Ba8RhAu2Sb (P2/m) | r²SCAN | electrons per atom (filled shells, Sb 5s) 1.9 | band centre from the Fermi level (filled shells, Sb 5s) -8.65 eV | electrons per atom (filled shells, Sb 5p) 5.0 | band centre from the Fermi level (filled shells, Sb 5p) -1.89 eV
Ag3CuF6 (P-1) | r2SCAN+U | electrons per atom (filled shells, Ag 4d) 9.7 | band centre from the valence band top (filled shells, Ag 4d) -1.41 eV | electrons per atom (filled shells, Cu 3d) 9.1 | band centre from the valence band top (filled shells, Cu 3d) -3.59 eV | electrons per atom (filled shells, F 2p) 5.7 | band centre from the valence band top (filled shells, F 2p) -3.77 eV
tetragonal InPd₄Sb₃Sr₂ (P4̄m2, #115) | r²SCAN | electrons per atom (filled shells, Sb 5s) 1.6 | band centre from the Fermi level (filled shells, Sb 5s) -9.81 eV | electrons per atom (filled shells, Sb 5p) 3.7 | band centre from the Fermi level (filled shells, Sb 5p) -3.25 eV
TiPd6Al5 (Immm) | r²SCAN | electrons per atom (filled shells, Ti 3d) 2.7 | band centre from the Fermi level (filled shells, Ti 3d) -2.61 eV | electrons per atom (filled shells, Pd 4d) 9.3 | band centre from the Fermi level (filled shells, Pd 4d) -4.14 eV | electrons per atom (filled shells, Al 3p) 2.2 | band centre from the Fermi level (filled shells, Al 3p) -4.12 eV
triclinic (NH₄)₂Mg₃(HPO₄)₄·8H₂O (P1̄, #2) | r2SCAN+rVV10 | electrons per atom (filled shells, N 2p) 4.2 | band centre from the valence band top (filled shells, N 2p) -6.68 eV | electrons per atom (filled shells, H 1s) 0.4 | band centre from the valence band top (filled shells, H 1s) -6.76 eV | electrons per atom (filled shells, P 3p) 1.1 | band centre from the valence band top (filled shells, P 3p) -4.69 eV
tetragonal AgBiF₄ (I4₁/amd, #141) | r²SCAN | electrons per atom (filled shells, Ag 4d) 10 | band centre from the valence band top (filled shells, Ag 4d) -0.51 eV | electrons per atom (filled shells, Bi 6s) 1.9 | band centre from the valence band top (filled shells, Bi 6s) -8.54 eV | electrons per atom (filled shells, Bi 6p) 1.0 | band centre from the valence band top (filled shells, Bi 6p) -5.31 eV
SrPd2Cu3 (P6/mmm) | r²SCAN | electrons per atom (filled shells, Pd 4d) 9.6 | band centre from the Fermi level (filled shells, Pd 4d) -2.73 eV | electrons per atom (filled shells, Cu 3d) 9.8 | band centre from the Fermi level (filled shells, Cu 3d) -2.56 eV
Ce2PuSb2N2 (C2/m) | r²SCAN | electrons per atom (filled shells, Ce 5d) 1.8 | band centre from the valence band top (filled shells, Ce 5d) -2.85 eV | electrons per atom (filled shells, Ce 4f) 1.0 | band centre from the valence band top (filled shells, Ce 4f) -1.22 eV | electrons per atom (filled shells, Pu 6d) 2.2 | band centre from the valence band top (filled shells, Pu 6d) -2.99 eV
triclinic K₂Fe(TeO₄)₂·2H₂O (P1̄, #2) | r2SCAN+U | electrons per atom (filled shells, K 3p) 6.0 | band centre from the valence band top (filled shells, K 3p) -12.57 eV | electrons per atom (filled shells, Fe 3d) 6.1 | band centre from the valence band top (filled shells, Fe 3d) -3.16 eV | electrons per atom (filled shells, H 1s) 0.3 | band centre from the valence band top (filled shells, H 1s) -8.34 eV
orthorhombic Ga₃Ni₂Sr (Cmcm, #63) | r²SCAN | electrons per atom (filled shells, Ni 3d) 8.9 | band centre from the Fermi level (filled shells, Ni 3d) -2.02 eV | electrons per atom (filled shells, Ga 4s) 1.2 | band centre from the Fermi level (filled shells, Ga 4s) -6.86 eV | electrons per atom (filled shells, Ga 4p) 2.5 | band centre from the Fermi level (filled shells, Ga 4p) -3.24 eV
orthorhombic Cr₆PtRh₅ (Immm, #71) | r²SCAN | electrons per atom (filled shells, Cr 3d) 4.9 | band centre from the Fermi level (filled shells, Cr 3d) -1.94 eV | electrons per atom (filled shells, Rh 4d) 8.3 | band centre from the Fermi level (filled shells, Rh 4d) -2.79 eV | electrons per atom (filled shells, Pt 5d) 8.9 | band centre from the Fermi level (filled shells, Pt 5d) -3.97 eV
monoclinic BaP₃ (C2/m, #12) | r²SCAN | electrons per atom (filled shells, Ba 5p) 6.0 | band centre from the valence band top (filled shells, Ba 5p) -14.09 eV | electrons per atom (filled shells, P 3p) 3.8 | band centre from the valence band top (filled shells, P 3p) -4.25 eV
tetragonal B₂Fe₅Hf₂V (P4/mbm, #127) | r²SCAN | electrons per atom (filled shells, B 2p) 2.7 | band centre from the Fermi level (filled shells, B 2p) -3.88 eV
rhombohedral silver aluminum diselenide (R3̄m, #166) | r²SCAN | electrons per atom (filled shells, Ag 4d) 9.8 | band centre from the valence band top (filled shells, Ag 4d) -3.49 eV | electrons per atom (filled shells, Al 3p) 1.8 | electrons per atom (filled shells, Se 4p) 4.6 | band centre from the valence band top (filled shells, Se 4p) -2.60 eV
orthorhombic B₂Os₂Th (Fddd, #70) | r²SCAN | electrons per atom (filled shells, B 2p) 2.4 | band centre from the Fermi level (filled shells, B 2p) -4.07 eV
hexagonal Hf₂PTe (P6₃/mmc, #194) | r²SCAN | electrons per atom (filled shells, Hf 5d) 3.3 | band centre from the Fermi level (filled shells, Hf 5d) -3.54 eV | electrons per atom (filled shells, P 3p) 3.7 | band centre from the Fermi level (filled shells, P 3p) -4.93 eV | electrons per atom (filled shells, Te 5s) 1.7 | band centre from the Fermi level (filled shells, Te 5s) -12.94 eV
trigonal F₆LiRaRh (P312, #149) | r²SCAN | electrons per atom (filled shells, Rh 4d) 7.1 | band centre from the valence band top (filled shells, Rh 4d) -1.78 eV | electrons per atom (filled shells, F 2p) 5.7 | band centre from the valence band top (filled shells, F 2p) -4.17 eV
orthorhombic In₆Mg₅Sn (Immm, #71) | r²SCAN | electrons per atom (filled shells, Sn 5p) 2.7 | band centre from the Fermi level (filled shells, Sn 5p) -3.34 eV
TaMnGe (Pnma) | r²SCAN | electrons per atom (filled shells, Ge 4p) 3.2 | band centre from the Fermi level (filled shells, Ge 4p) -4.23 eV
orthorhombic CuHfRbSeTe₂ (Cmcm, #63) | r2SCAN+rVV10 | electrons per atom (filled shells, Rb 4p) 6.0 | band centre from the valence band top (filled shells, Rb 4p) -11.92 eV | electrons per atom (filled shells, Cu 3d) 9.8 | band centre from the valence band top (filled shells, Cu 3d) -2.68 eV | electrons per atom (filled shells, Hf 5d) 2.8 | electrons per atom (filled shells, Te 5s) 1.8
monoclinic Cr₃Cu₃Li₄O₁₆Sb₂ (Cm, #8) | r2SCAN+U | electrons per atom (filled shells, Sb 5p) 1.1 | band centre from the Fermi level (filled shells, Sb 5p) -5.80 eV | electrons per atom (filled shells, O 2p) 5.1 | band centre from the Fermi level (filled shells, O 2p) -3.69 eV
monoclinic Hf₂Pt₄Zn₃ (C2/m, #12) | r²SCAN | electrons per atom (filled shells, Hf 5d) 3.3 | band centre from the Fermi level (filled shells, Hf 5d) -3.60 eV | electrons per atom (filled shells, Pt 5d) 9.0 | band centre from the Fermi level (filled shells, Pt 5d) -4.11 eV | electrons per atom (filled shells, Zn 3d) 9.9 | band centre from the Fermi level (filled shells, Zn 3d) -7.90 eV
C17H16O4 (P1) | r2SCAN+rVV10 | electrons per atom (filled shells, C 2p) 2.7 | band centre from the valence band top (filled shells, C 2p) -5.65 eV | electrons per atom (filled shells, H 1s) 0.7 | band centre from the valence band top (filled shells, H 1s) -6.10 eV | electrons per atom (filled shells, O 2p) 4.2 | band centre from the valence band top (filled shells, O 2p) -5.07 eV
tetragonal BaP₂Si₂ (P4₂mc, #105) | r²SCAN | electrons per atom (filled shells, Ba 5p) 6.0 | band centre from the valence band top (filled shells, Ba 5p) -13.49 eV | electrons per atom (filled shells, Si 3p) 2.6 | electrons per atom (filled shells, P 3p) 4.2 | band centre from the valence band top (filled shells, P 3p) -2.61 eV